DFT results

PBEsol run on hexagonal rhenium diboride (space group P6₃/mmc), under an applied pressure of 4 GPa finished: ΔV/V0 = -1.112 %
PBEsol run on α-B (space group R-3m), at 5 GPa finished: ΔV/V0 = -2.161 %
PBEsol run on L11 PtCu (space group R3̄m), under an applied pressure of 10 GPa finished: ΔV/V0 = -3.872 %
PBEsol run on MAX-phase Ti₂CGe, under an applied pressure of 6 GPa finished: ΔV/V0 = -3.278 %